First-principles data

coincidence interface of Al-terminated θ-CuAl2(001) with two sheets of graphene, 3:20 surface unit cell match, twist angle 15°, graphene strain 3.5% and -0.4%
functional: rev-vdW-DF2
remark: not checked against measurements; an idealized interface; the partner is strained, as a thick film wouldn't be; a lower structure may exist
work of cleaving inside the CuAl2, leaving its interfacial layer attached: 2.13 J/m²